Simulation summary

Within r²SCAN, ZrFeCoSi2 in I-4m2 is found to have a magnetization M of 0.00 μB per atom. Within r²SCAN, InRuCoTa in F-43m, no. 216 is found to have an unscreened Drude plasma energy of 2.89 eV, a lowest plasmon energy of 14.90 eV, a solar absorptivity of the opaque material of 50 %, a luminous transmittance of a 10 nm thick film of 18 % and an average interband ε₂ between 800 and 2500 nm of 18. Rh5Sr2Ge4 in Fmmm, no. 69 was studied in r²SCAN, where its plasma frequency equals 3.81 eV, its rms electron group velocity at EF equals 4.67 ×10⁵ m/s, its electrical resistivity times electron MFP equals 17.4 ×10⁻¹⁶ Ω m², its lowest plasma frequency ωp equals 2.39 eV, its largest intraband plasma frequency equals 5.60 eV and its electrical resistivity times electron mean free path (ρ·λ) for transport along the best axis equals 8.88 ×10⁻¹⁶ Ω m². BiZrGe2O8 in I-4m2 was studied in r²SCAN, where its average Bader volume of Bi equals 13.8 Å^3, its average Bader volume of Zr equals 9.8 Å^3, its average Bader volume of Ge equals 8.1 Å^3 and its average Bader volume of O equals 13.7 Å^3.